First-principles data

* gaseous Mo(CO)(PH3)⁺, sextet, cation of: carbonyl(phosphine)molybdenum: r2SCAN-D4//ωB97X-D3(BJ) electronic energy of the quartet relative to the sextet 0.26 eV
* gaseous Mo(OAc)2⁻, sextet, anion of: bis(acetato)molybdenum: PBE0-D3(BJ)//ωB97X-D3(BJ) (remark: a ground state's spin is unsure) electronic energy of the quartet relative to the sextet 0.15 eV
* gaseous Mo(NCMe)⁻, sextet, anion of: (acetonitrile)molybdenum: r2SCAN-D4//ωB97X-D3(BJ) (remark: the quartet is spin-contaminated, so the true gap may differ much; a ground state's spin is unsure) electronic energy of the quartet relative to the sextet 0.15 eV
* gaseous CrO⁻, sextet, anion of: chromium monoxide: ωB97M-V//ωB97X-D3(BJ) (remark: a ground state's spin is unsure) electronic energy of the quartet relative to the sextet -0.02 eV
* gaseous MoMe(CO), name: carbonyl(methyl)molybdenum: PBE0-D3(BJ)//ωB97X-D3(BJ) electronic energy of the quartet relative to the sextet 0.23 eV
* gaseous ReH2, name: rhenium dihydride: PBE0-D3(BJ)//ωB97X-D3(BJ) (remark: a ground state's spin is unsure) electronic energy of the quartet relative to the sextet 0.25 eV
* gaseous FeO(OH), name: hydroxooxoiron: PBE0-D3(BJ)//ωB97X-D3(BJ) (remark: the quartet is spin-contaminated, so the true gap may differ much; a ground state's spin is unsure) electronic energy of the quartet relative to the sextet 0.17 eV
* gaseous WH2⁻, sextet, anion of: tungsten dihydride: PBE0-D3(BJ)//ωB97X-D3(BJ) electronic energy of the quartet relative to the sextet 0.32 eV
* gaseous MoH2⁻, sextet, anion of: molybdenum dihydride: B2GP-PLYP-D3(BJ)//ωB97X-D3(BJ) (remark: the quartet is spin-contaminated, so the true gap may differ much) electronic energy of the quartet relative to the sextet 0.58 eV
* gaseous OsS⁺, sextet, cation of: osmium monosulfide: ωB97M-V//ωB97X-D3(BJ) (remark: a ground state's spin is unsure) electronic energy of the quartet relative to the sextet 0.13 eV
* gaseous CoCl2(NH2)⁺, sextet, cation of: amidodichlorocobalt: r2SCAN-D4//ωB97X-D3(BJ) (remark: the quartet is spin-contaminated, so the true gap may differ much) electronic energy of the quartet relative to the sextet 0.82 eV
* gaseous FeI2⁺, sextet, cation of: iron diiodide: ωB97M-V//ωB97X-D3(BJ) (remark: the quartet is spin-contaminated, so the true gap may differ much; a ground state's spin is unsure) electronic energy of the quartet relative to the sextet 0.06 eV
* gaseous MoS⁻, sextet, anion of: molybdenum monosulfide: PBE0-D3(BJ)//ωB97X-D3(BJ) (remark: the quartet is spin-contaminated, so the true gap may differ much) electronic energy of the quartet relative to the sextet 0.60 eV
* gaseous FeBr2(CO)⁺, sextet, cation of: dibromo(carbonyl)iron: PBE0-D3(BJ)//ωB97X-D3(BJ) (remark: the quartet is spin-contaminated, so the true gap may differ much) electronic energy of the quartet relative to the sextet 0.48 eV
* gaseous FeOBr, name: bromooxoiron: PBE0-D3(BJ)//ωB97X-D3(BJ) (remark: the quartet is spin-contaminated, so the true gap may differ much) electronic energy of the quartet relative to the sextet 0.35 eV
* gaseous MoHF⁻, sextet, anion of: fluorohydridomolybdenum: ωB97M-V//ωB97X-D3(BJ) electronic energy of the quartet relative to the sextet 0.43 eV